| Crystal | Space group | System | Functional | Remark | Result |
|---|---|---|---|---|---|
| PbHgSTe | P4/mmm, No. 123 | - | PBE | - | DOS near EF (about ±0.2 eV) 0.350 states/eV per atom |
| C14 Laves phase TaCo2 | - | spin-paired calculation | PBE | - | DOS near EF (about ±0.4 eV) 1.464 states/eV per atom; ΔE vs. the FM-initialized calculation 0.03 meV per Co atom |
| Mg8S3Se5 | R3m, No. 160 | - | PBEsol | - | atomic volume 24.7 Å³ per atom |
| Sn2ZrGeS4Se4 | C2, No. 5 | - | LDA | doubtful: it relaxed to a cell whose proportions differ from the given one's by over 8% | atomic volume 26.4 Å³ per atom |